* ZnHgGe₂P₃As in P1, triclinic: PBEsol+D3(BJ) electron band mass 0.04 m_0
* Ta₂Ir₂AlSb in I4̄2d, tetragonal: GGA-PBEsol (remark: doubtful) electron band mass 0.27 m_0
* ordered KI₁.₅Br₀.₅ in C2/m, monoclinic: GGA-PBEsol electron band mass 0.59 m_0
* ZnSnO₃ (zinc tin trioxide) in R3̄c, rhombohedral: r²SCAN electron band mass 0.21 m_0
* TlHgInBr₆ in P312, trigonal: r²SCAN electron band mass 0.61 m_0
* SrSiAs₂O₈ in C2/m, monoclinic: GGA-PBEsol electron band mass 0.46 m_0
* NbV₃O₁₀ in P1, triclinic: LAK (remark: doubtful) electron band mass 2.11 m_0
* RbBeI3 in C2/m: r²SCAN electron band mass 0.32 m_0